First-principles data

Compound  System  Theory  Remark  Mixing enthalpy ΔH_mix with respect to WMoS₂Te₂ and WMoSe₂Te₂ in the same 2D structure [meV/atom]
W2Mo2Se3STe4  sheet  DFT (PBEsol)  doubtful: it includes the strain energy of another functional's geometry  -1.291